Computed values

We ran r2SCAN on ordered LaAl₀.₅Ga₀.₅O₃ (R-3) (remark: doubtful: it includes the strain energy of another functional's geometry) and found that its E_mix (ref. LaGaO₃ and LaAlO₃, both R-3c) is 3.868 meV atom⁻¹.